{"formula": "Mn₃Sr₄Li₂P₆", "sg": "Cmcm, No. 63", "xc": "PBE", "largest spin moment on one atom [μB]": 3.880}